Hf3Co6Si2 [Im-3m] was studied in r2SCAN meta-GGA, where its average atomic basin volume of hafnium from Bader analysis equals 14.7 Å^3, its average atomic basin volume of cobalt from Bader analysis equals 12.1 Å^3 and its average atomic basin volume of silicon from Bader analysis equals 14.7 Å^3.
La2Ni4GeP3 [P-4m2] was studied in r2SCAN meta-GGA, where its average atomic basin volume of lanthanum from Bader analysis equals 19.3 Å^3, its average atomic basin volume of nickel from Bader analysis equals 12.5 Å^3, its average atomic basin volume of germanium from Bader analysis equals 15.6 Å^3 and its average atomic basin volume of phosphorus from Bader analysis equals 17.6 Å^3.
Within r2SCAN+rVV10, ThGeI6 [P-31m] is found to have an average atomic basin volume of thorium from Bader analysis of 22.8 Å^3, an average atomic basin volume of germanium from Bader analysis of 19.6 Å^3 and an average atomic basin volume of iodine from Bader analysis of 50.0 Å^3.
Within r2SCAN+U+rVV10, V3OF11 [P1] is found to have an average atomic basin volume of vanadium from Bader analysis of 6.6 Å^3, an average atomic basin volume of oxygen from Bader analysis of 13.2 Å^3 and an average atomic basin volume of fluorine from Bader analysis of 13.3 Å^3.